First-principles data

crystal & system & functional & remark & result \\
\hline
amorphous InZnO_x (In/Zn = 1/5) & H that isn't a hydroxyl's at an O vacancy holding one H (charge 0; with one electron trapped on metals) & r²SCAN & not checked against measurements; a learned potential made the glass; such forms are almost never the stable ones; most sites may ionize in a larger cell; some sites aren't minima in HSE06; some sites have a separate and much higher structure than the next lower charge's & isotropic part of the hydrogen-1 hyperfine tensor averaged over 9 sites 65 MHz; isotropic part of the hydrogen-1 hyperfine tensor (lowest of 9 sites) 3.0 MHz; maximum isotropic hfc constant for ¹H (9 sites) 136 MHz; 1σ(A$_{iso}$) for ¹H over 9 sites 44 MHz \\
amorphous multicomponent oxide with In, Ga and Zn cations in a mole ratio of 3:1:1 & H atom (neighbours Zn at 1.62 Å (which has 3 O), In at 2.00 Å (5 O); nearest O at 2.62 and 2.86 Å) at an O vacancy holding one H (charge 0; as H on metal; the missing O was bonded to 2 In and 2 Zn; nearest metals Zn at 1.8 Å, In at 2.1 Å, Zn at 2.5 Å, In at 2.5 Å and Zn at 3.7 Å) & HSE06 on r²SCAN geometries & not checked against measurements; a learned potential made the glass; it may ionize in a larger cell; this form is never the stable one in HSE06 & ¹H isotropic hyperfine coupling constant 20.3 MHz; smallest-magnitude principal value of the ¹H hyperfine tensor 17.9 MHz; principal value of A(¹H) with the second-largest magnitude 18.2 MHz; ¹H HFCC (largest-magnitude principal component) 24.7 MHz \\
a-Ga$_{2}$O$_{3}$ & H atom (neighbours Ga at 1.58 Å (which has 3 O), Ga at 1.73 Å (5 O); nearest O at 2.46 and 2.48 Å) at an O vacancy with one H 3.4 Å away (charge 0; as H on metal; the missing O was bonded to 3 Ga; the metals nearest to the vacant site are Ga at 2.2 Å, Ga at 2.4 Å, Ga at 2.6 Å, Ga at 3.1 Å and Ga at 3.3 Å) & r²SCAN & not checked against measurements; a learned potential made the glass; this form is never the stable one in HSE06 & ¹H isotropic hyperfine coupling constant 11.5 MHz; smallest-magnitude principal value of the ¹H hyperfine tensor 10.2 MHz; principal value of A(¹H) with the second-largest magnitude 11.1 MHz; ¹H HFCC (largest-magnitude principal component) 13.2 MHz \\
amorphous multicomponent oxide with In, Ga and Zn cations in a mole ratio of 3:2:1 & H atom (neighbours Ga at 1.63 Å (which has 4 O), In at 1.84 Å (4 O); nearest O at 2.34 and 2.35 Å) at an O vacancy with one H 3.1 Å away (charge 0; as H on metal; the missing O was bonded to 2 In and 2 Ga; the metals nearest to the vacant site are Zn at 2.2 Å, In at 2.2 Å, In at 2.3 Å, In at 2.5 Å and Ga at 3.6 Å) & HSE06 on r²SCAN geometries & not checked against measurements; a learned potential made the glass; it may ionize in a larger cell; this form is never the stable one in HSE06 & ¹H isotropic hyperfine coupling constant 25.6 MHz; smallest-magnitude principal value of the ¹H hyperfine tensor 24.3 MHz; principal value of A(¹H) with the second-largest magnitude 24.9 MHz; ¹H HFCC (largest-magnitude principal component) 27.4 MHz \\
amorphous InGaO_x (In/Ga = 1/1) & H atom (neighbours In at 1.77 Å (which has 4 O), In at 1.91 Å (5 O); nearest O at 2.34 and 2.67 Å) at an O vacancy with one H 3.4 Å away (charge 0; as H on metal; the missing O was bonded to 3 In and 1 Ga; the metals nearest to the vacant site are In at 1.6 Å, Ga at 2.2 Å, In at 2.3 Å, In at 3.3 Å and Ga at 3.6 Å) & HSE06 on r²SCAN geometries & not checked against measurements; a learned potential made the glass; this form is never the stable one in HSE06 & ¹H isotropic hyperfine coupling constant 12.3 MHz; smallest-magnitude principal value of the ¹H hyperfine tensor 10.8 MHz; principal value of A(¹H) with the second-largest magnitude 11.4 MHz; ¹H HFCC (largest-magnitude principal component) 14.7 MHz \\
amorphous multicomponent oxide with In, Ga and Zn cations in a mole ratio of 3:1:2 & H that isn't a hydroxyl's at an O vacancy holding one H (charge 0; with one electron trapped on metals) & r²SCAN & not checked against measurements; a learned potential made the glass; such forms are almost never the stable ones; most sites may ionize in a larger cell & isotropic part of the hydrogen-1 hyperfine tensor averaged over 7 sites 86 MHz; isotropic part of the hydrogen-1 hyperfine tensor (lowest of 7 sites) 31 MHz; maximum isotropic hfc constant for ¹H (7 sites) 125 MHz; 1σ(A$_{iso}$) for ¹H over 7 sites 34 MHz \\
amorphous multicomponent oxide with In, Ga and Zn cations in a mole ratio of 1:4:1 & H atom (neighbours Ga at 1.62 Å (which has 3 O), Ga at 1.88 Å (4 O); nearest O at 2.54 and 2.65 Å) at an O vacancy holding one H (charge 0; as H on metal; the missing O was bonded to 3 Ga and 1 Zn; nearest metals Ga at 1.7 Å, Ga at 1.9 Å, Ga at 2.5 Å, Zn at 2.7 Å and Ga at 3.6 Å) & LAK on r²SCAN geometries & not checked against measurements; a learned potential made the glass; it may ionize in a larger cell; this form is never the stable one in HSE06 & ¹H isotropic hyperfine coupling constant 8.5 MHz; smallest-magnitude principal value of the ¹H hyperfine tensor 7.4 MHz; principal value of A(¹H) with the second-largest magnitude 7.5 MHz; ¹H HFCC (largest-magnitude principal component) 10.5 MHz \\
amorphous GaZnO_x (Ga/Zn = 5/1) & H atom (neighbours Ga at 1.61 Å (which has 3 O); nearest O at 2.54 and 2.57 Å; H at 1.82 Å) at an O vacancy holding two H (charge +1; as two H on metals; the missing O was bonded to 2 Ga and 1 Zn; nearest metals Ga at 1.8 Å, Ga at 2.2 Å, Zn at 2.3 Å, Ga at 2.9 Å and Ga at 3.2 Å) & r²SCAN & a learned potential made the glass; the structure isn't a minimum in HSE06; this form is never the stable one in HSE06 & ¹H isotropic hyperfine coupling constant 340 MHz; smallest-magnitude principal value of the ¹H hyperfine tensor 336 MHz; principal value of A(¹H) with the second-largest magnitude 339 MHz; ¹H HFCC (largest-magnitude principal component) 346 MHz \\
amorphous InZnO_x (In/Zn = 5/1) & H atom (neighbours In at 1.91 Å (which has 4 O), In at 1.96 Å (5 O); nearest O at 2.62 and 2.71 Å) at an O vacancy holding one H (charge 0; as H on metal; the missing O was bonded to 4 In; nearest metals In at 1.8 Å, In at 2.4 Å, In at 2.7 Å, In at 2.7 Å and Zn at 3.4 Å) & HSE06 on r²SCAN geometries & not checked against measurements; a learned potential made the glass; it may ionize in a larger cell; this form is never the stable one in HSE06 & ¹H isotropic hyperfine coupling constant 55.9 MHz; smallest-magnitude principal value of the ¹H hyperfine tensor 53.3 MHz; principal value of A(¹H) with the second-largest magnitude 53.5 MHz; ¹H HFCC (largest-magnitude principal component) 60.9 MHz \\
amorphous InGaO_x (In/Ga = 1/5) & H atom (neighbours Ga at 1.61 Å (which has 4 O); nearest O at 2.71 and 2.81 Å) at an O vacancy holding one H (charge 0; as H on metal; the missing O was bonded to 1 In and 2 Ga; nearest metals Ga at 1.9 Å, In at 2.2 Å, Ga at 2.3 Å, Ga at 3.1 Å and Ga at 3.5 Å) & r²SCAN & not checked against measurements; a learned potential made the glass; this form is never the stable one in HSE06 & ¹H isotropic hyperfine coupling constant 3.0 MHz; smallest-magnitude principal value of the ¹H hyperfine tensor 2.1 MHz; principal value of A(¹H) with the second-largest magnitude 2.2 MHz; ¹H HFCC (largest-magnitude principal component) 4.6 MHz \\
amorphous InZnO_x (In/Zn = 2/1) & H atom (neighbours In at 1.81 Å (which has 4 O), In at 2.02 Å (3 O); nearest O at 2.45 and 2.69 Å) at an O vacancy with one H 2.7 Å away (charge 0; as H on metal; the missing O was bonded to 3 In; the metals nearest to the vacant site are In at 1.7 Å, Zn at 2.4 Å, In at 2.5 Å, Zn at 2.5 Å and Zn at 3.2 Å) & r²SCAN & not checked against measurements; a learned potential made the glass; the structure isn't a minimum in HSE06; it may ionize in a larger cell; this form is never the stable one in HSE06 & ¹H isotropic hyperfine coupling constant 190 MHz; smallest-magnitude principal value of the ¹H hyperfine tensor 188 MHz; principal value of A(¹H) with the second-largest magnitude 189 MHz; ¹H HFCC (largest-magnitude principal component) 192 MHz \\
amorphous multicomponent oxide with In, Ga and Zn cations in a mole ratio of 4:1:1 & H atom (neighbours In at 1.86 Å (which has 5 O), In at 1.90 Å (5 O); nearest O at 2.35 and 2.46 Å) at an O vacancy with one H 4.0 Å away (charge 0; as H on metal; the missing O was bonded to 3 In and 1 Ga; the metals nearest to the vacant site are In at 1.8 Å, In at 1.9 Å, In at 2.5 Å, In at 3.3 Å and In at 3.4 Å) & HSE06 on r²SCAN geometries & not checked against measurements; a learned potential made the glass; it may ionize in a larger cell; this form is never the stable one in HSE06 & ¹H isotropic hyperfine coupling constant 13.7 MHz; smallest-magnitude principal value of the ¹H hyperfine tensor 12.4 MHz; principal value of A(¹H) with the second-largest magnitude 13.0 MHz; ¹H HFCC (largest-magnitude principal component) 15.5 MHz \\
amorphous InGaZnO4 (cooled at 270 K/ps) & H atom (neighbours Zn at 1.69 Å (which has 4 O), In at 1.94 Å (5 O); nearest O at 2.39 and 2.48 Å) at an O vacancy with one H 3.0 Å away (charge 0; as H on metal; the missing O was bonded to 1 In, 1 Ga and 1 Zn; the metals nearest to the vacant site are Zn at 1.7 Å, In at 2.1 Å, Ga at 2.5 Å, Zn at 3.2 Å and Zn at 3.5 Å) & HSE06 on r²SCAN geometries & not checked against measurements; a learned potential made the glass; this form is never the stable one in HSE06 & ¹H isotropic hyperfine coupling constant 6.8 MHz; smallest-magnitude principal value of the ¹H hyperfine tensor 5.9 MHz; principal value of A(¹H) with the second-largest magnitude 6.0 MHz; ¹H HFCC (largest-magnitude principal component) 8.6 MHz \\
amorphous InGaO_x (In/Ga = 3/1) & H atom (neighbours Ga at 1.68 Å (which has 4 O), In at 1.88 Å (4 O); nearest O at 2.43 and 2.44 Å) at an O vacancy with one H 3.4 Å away (charge 0; as H on metal; the missing O was bonded to 2 In and 1 Ga; the metals nearest to the vacant site are In at 2.0 Å, In at 2.1 Å, In at 3.4 Å, In at 3.5 Å and In at 3.7 Å) & HSE06 on r²SCAN geometries & not checked against measurements; a learned potential made the glass; this form is never the stable one in HSE06 & ¹H isotropic hyperfine coupling constant 9.5 MHz; smallest-magnitude principal value of the ¹H hyperfine tensor 8.1 MHz; principal value of A(¹H) with the second-largest magnitude 8.3 MHz; ¹H HFCC (largest-magnitude principal component) 12.1 MHz \\